Simulation summary

w-AlN, complex of a substitutional B impurity at the Al site and a H interstitial defect, spin state with total moment 1 μB for defect charge 0 and 0 μB for defect charge -1, metastable form of the defect at charge 0 / DD-r2SCAN (remark: one charge is never the lowest (negative U); such values missed their lab check) / relaxation energy (charge 0, from the geometry of charge -1) 0.88 eV / Huang Rhys factor (charge 0, from the geometry of charge -1) 13 / effective phonon energy (charge 0, along the 0/-1 configuration coordinate) 62 meV / relaxation energy (charge -1, from the geometry of charge 0) 0.90 eV / Huang Rhys factor (charge -1, from the geometry of charge 0) 13 / effective phonon energy (charge -1, along the 0/-1 configuration coordinate) 65 meV
zinc-blende Ge0.5Si0.5 (space group F-43m), substitutional Se impurity at the Ge site / DD-RSH-CAM (remark: unreliable, as a larger cell changes the relaxation energy greatly) / relaxation energy (electron capture at charge +2) 0.08 eV
rutile SnO2 (space group P4_2/mnm), substitutional Si impurity at the Sn site, total magnetic moment 1 μB for q = +1 and 0 μB for q = 0 / r2SCAN (remark: one charge would lose its carrier to a band; from an extrapolated curve; such values missed their lab check) / relaxation energy (charge +1, from the geometry of charge 0) 0.33 eV / Huang Rhys factor (charge +1, from the geometry of charge 0) 5.7
hafnon (HfSiO4), substitutional Mn impurity at the Hf site, total magnetic moment 4 μB for q = +1 and 3 μB for q = 0 / DD-r2SCAN (remark: the spin is unsure; such values missed their lab check) / relaxation energy (charge +1, from the geometry of charge 0) 1.08 eV / Huang Rhys factor (charge +1, from the geometry of charge 0) 28 / effective phonon energy (charge +1, along the +1/0 configuration coordinate) 32 meV / relaxation energy (charge 0, from the geometry of charge +1) 1.45 eV / Huang Rhys factor (charge 0, from the geometry of charge +1) 34 / effective phonon energy (charge 0, along the +1/0 configuration coordinate) 37 meV
zinc-blende GaAs (space group F-43m), complex of a substitutional Sn impurity at the Ga site and a Ga-site vacancy, total magnetic moment 1 μB for q = -1 and 0 μB for q = -2 / r2SCAN (remark: depends on the cell's size; such values missed their lab check) / relaxation energy (charge -1, from the geometry of charge -2) 0.07 eV / Huang Rhys factor (charge -1, from the geometry of charge -2) 5.9 / effective phonon energy (charge -1, along the -1/-2 configuration coordinate) 11 meV / relaxation energy (charge -2, from the geometry of charge -1) 0.12 eV / Huang Rhys factor (charge -2, from the geometry of charge -1) 7.9 / effective phonon energy (charge -2, along the -1/-2 configuration coordinate) 14 meV
ordered Hf0.5Zr0.5O2 (space group Pc), O interstitial, spin state with total moment 0 μB for defect charge +2 and 1 μB for defect charge +1, metastable form of the defect at charge +2 / DD-r2SCAN (remark: one charge is never the lowest (negative U); from an extrapolated curve; such values missed their lab check) / relaxation energy (charge +2, from the geometry of charge +1) 1.57 eV
baddeleyite-type HfO2, complex of a substitutional Ti impurity at the Hf site and a H interstitial defect, total magnetic moment 1 μB for q = -2 and 2 μB for q = -3 / HSE06 (remark: the pair isn't bound at some charges; from an extrapolated curve; such values missed their lab check) / relaxation energy (charge -3, from the geometry of charge -2) 0.93 eV / Huang Rhys factor (charge -3, from the geometry of charge -2) 18
monoclinic Ga2O3, complex of a substitutional S impurity at the O site and an O-site vacancy, at O sites with 3 Ga neighbors (average 1.91 Å) and 3 Ga neighbors (average 1.91 Å), spin moment 1 μB in the +1 charge state and 0 μB in the 0 charge state, with the 0 charge state in a metastable structure / r2SCAN (remark: one charge is never the lowest (negative U); such values missed their lab check) / relaxation energy (charge +1, from the geometry of charge 0) 1.45 eV / Huang Rhys factor (charge +1, from the geometry of charge 0) 54 / effective phonon energy (charge +1, along the +1/0 configuration coordinate) 23 meV / relaxation energy (charge 0, from the geometry of charge +1) 1.08 eV / Huang Rhys factor (charge 0, from the geometry of charge +1) 39 / effective phonon energy (charge 0, along the +1/0 configuration coordinate) 22 meV